{"compound": "(10-14) facet of MgCl2", "system": "reaction Mg* + 2 Cl* + CH3CN(g) → Mg vacancy + MgCl2(CH3CN)(g) at a top Mg atom (originally bonded to 5 Cl), cell area 1.56 nm²", "method": "r2SCAN+rVV10", "remark": "not checked against measurements", "ΔE_overall per atom removed [eV]": 2.24}
{"compound": "low quartz (SiO2)", "system": "(Ge_Si–S_O) defect complex, charge 0, atom: S with 1 Si at 2.08 Å and 1 Ge at 2.14 Å, part of the defect", "method": "PBEsol ΔSCF on r2SCAN geometries", "remark": "such values missed their lab check, which had only other elements", "S 2p core-level shift with respect to S_O in the 0 charge state [eV]": 0.32}